Within PET-OMAD-S (machine-learned potential), the (100) Ca4BiTe2Br surface (I4/mmm, tetragonal) (6.3 Å thin film) is found to have a surface energy σ of 0.29 J/m^2.
the (110) YScIrNi surface (F-43m, cubic) (6.9 Å thin film) was studied in r2SCAN (remark: doubtful), where its D(E) averaged from about 0.2 eV below to about 0.2 eV above EF equals 0.746 states/eV per atom.
Ca6S2OCl6 (P-31m, trigonal) was studied in rev-vdW-DF2, where its theoretical bandgap equals 3.75 eV.
the (11-20) Pb2CdSnTe4 surface (R3m, rhombohedral) (11.2 Å thin film) was studied in HISS, where its E_vac − E_VBM equals 5.16 eV.
Within r2SCAN+SOC, the (101) BaScP surface (P4/nmm, tetragonal) (7.8 Å thin film) is found to have a D(E) averaged from about 0.2 eV below to about 0.2 eV above EF of 1.236 states/eV per atom.
Within r2SCAN+D4, the (110) ZnSiSb2 surface (I-42d, tetragonal) (10.7 Å thin film) is found to have a conduction band minimum below the vacuum level of 4.51 eV.
Within PBEsol, FeCoB2 (Amm2, orthorhombic) ((100) biaxial strain ε∥ = +2%, ordered-cell indexing) is found to have a D(E) averaged from about 0.4 eV below to about 0.4 eV above EF of 0.735 states/eV per atom, a degree of spin polarisation around EF of -21.11 % and a maximum atom-resolved spin moment of 1.004 μ_B.
hafnium monosilicide (C2/c, monoclinic) was studied in SevenNet-0 (machine-learned potential), where its B0 equals 156 GPa.
Within EAM (force field), Ta5W2 (R-3m) (remark: without LO-TO splitting) is found to have an ω_max(Γ) of 168 cm^-1.
Within HSE06, LaTa2Si2C (P4/mmm, tetragonal) is found to have a D(E) averaged from about 0.4 eV below to about 0.4 eV above EF of 0.402 states/eV per atom.
The (010) surface of Ba2Si (Pnma) (13.2 Å film) was studied in r2SCAN, where its E_vac − E_VBM equals 2.29 eV.
Within HSE06+D3(BJ), Hf3S2SeTe3 (R3) is found to have a theoretical minimum direct band gap of 1.226 eV.
Within MACE-MPA-0 (machine-learned potential), Co at the Bi position (Co_{Bi}) in rhombohedral bismuth(III) selenide (1-in-14 replacement) (remark: doubtful: it includes the strain energy of another functional's geometry) is found to have a substitution energy E_sub of 1.64 eV.
Sr4IrRuO8 (Cmmm, orthorhombic) was studied in r2SCAN, where its mass density equals 6.640 g/cm³, its mean nearest-neighbor separation equals 2.112 Å, its cell parameter a equals 5.520 Å, its unit-cell parameter b equals 12.66 Å, its c-axis lattice parameter equals 5.522 Å and its average distance between Ru and its 6 nearest neighbours equals 1.967 Å.
Within PBEsol+D3, Al at the Si position (Al_{Si}) (6-fold site) in Sn2GeSi3N8 (C2/m, monoclinic) (1-in-6 replacement) (remark: doubtful: the moment doesn't fit the electron count, so bands are partly filled on this k-mesh) is found to have a cell spin magnetic moment of 0.505 μ_B and a maximum atom-resolved spin moment of 0.088 μ_B.
Ta at the Ti position (Ta_{Ti}) (next to 1 Ti, 12 V and 3 Zr) in ZrTi3V8 (P3m1, trigonal) (1-in-9 replacement) was studied in PBEsol, where its substitution energy E_sub equals -0.48 eV.
Within SevenNet-l3i5 (machine-learned potential), Y at the La position (Y_{La}) in LaPdSi (P213, cubic) (1-in-8 replacement) is found to have a substitution energy E_sub of 0.16 eV.
Co at the Nb position (Co_{Nb}) (4-fold site) in tetragonal Nb4N3 (x_Co = 12.5%) was studied in r2SCAN, where its D(E) averaged from about 0.4 eV below to about 0.4 eV above EF equals 0.424 states/eV per atom, its degree of spin polarisation around EF equals -3.55 %, its cell spin magnetic moment equals 1.737 μ_B and its maximum atom-resolved spin moment equals 1.704 μ_B.
Ti3Si4C7 (R3m, rhombohedral) was studied in PET-OMat-S+D3(BJ) (machine-learned potential), where its B0 equals 187 GPa.
Within PBEsol, the (110) In6AsSb5 surface (Amm2, orthorhombic) (8.4 Å thin film) is found to have a D(E) averaged from about 0.2 eV below to about 0.2 eV above EF of 0.375 states/eV per atom.
Co5RuGe2Si (Amm2, orthorhombic) was studied in r2SCAN, where its theoretical bandgap equals 0.00 eV.
TaNb2Si6 (C222, orthorhombic) was studied in r2SCAN+SOC, where its theoretical bandgap equals 0.00 eV.
The (001) surface of MgTbNi (Cmcm) (9.8 Å film) was studied in PBEsol, where its work function Φ equals 3.31 eV.
Within r2SCAN, Pd6HfGe4 (P-6m2, hexagonal) is found to have a formation enthalpy of -0.52 eV/atom.
Pd3Au3Ag3In5Sn (R3, rhombohedral) was studied in PBEsol (remark: doubtful: the cell and its end members may not have kept one structure), where its mixing enthalpy with respect to P3m1 PdAuAgSn2 and P3m1 PdAuAgIn2 equals -9.930 meV per atom.
the (001) Pt5Cu6Zn surface (Immm, orthorhombic) (11.4 Å thin film) was studied in r2SCAN+D3(BJ)+SOC, where its work function Φ equals 5.15 eV.
Within SOGGA11, Sb substituting for Pd in B2 PdCu (Pm-3m) (1 in 16) (remark: doubtful) is found to have a D(E) averaged from about 0.4 eV below to about 0.4 eV above EF of 0.656 states/eV per atom.
the (100) rubidium calcium chloride surface (P4/mbm, tetragonal) (11.0 Å thin film) was studied in r2SCAN, where its theoretical bandgap equals 5.55 eV.
A neutral Nb-on-Ba antisite (site 1 of 2) in Ba2BiNbO6 (R3) (30-atom cell, from the pure elements) was studied in SCAN+rVV10 (remark: doubtful: it includes the strain energy of another functional's geometry), where its formation enthalpy equals 2.08 eV.
the (110) HfZr5Ru4 surface (P4/mmm, tetragonal) (6.9 Å thin film) was studied in HSE06 (remark: doubtful: it includes the strain energy of another functional's geometry), where its surface energy σ equals 2.20 J/m^2.
N substituting for O (next to 2 Ti and 1 W) in WTiO4 (I-4m2) (25% N) was studied in TM, where its D(E) averaged from about 0.4 eV below to about 0.4 eV above EF equals 0.368 states/eV per atom.
Co2NbGe2 (I4/mmm) was studied in r2SCAN, where its theoretical bandgap equals 0.00 eV.